Calculated properties

Compound; Symmetry; Theory; Room-temperature resistivity [uOhm cm]
CaPtSi3; I4mm; PBEsol; 22.2